gas-phase abstraction pathway from SiH3N(CH3)2 + NH2 to SiH3N(CH2)(CH3) + NH3; transition-state theory with Eckart tunneling on PW6B95-D3(BJ)//ωB97X-D3(BJ); log10 k at 100 °C (high-pressure limit, k in cm³ molecule⁻¹ s⁻¹): -13.5; log10 k at 200 °C (high-pressure limit, k in cm³ molecule⁻¹ s⁻¹): -13.4; log10 k at 300 °C (high-pressure limit, k in cm³ molecule⁻¹ s⁻¹): -13.3; log10 k at 400 °C (high-pressure limit, k in cm³ molecule⁻¹ s⁻¹): -13.2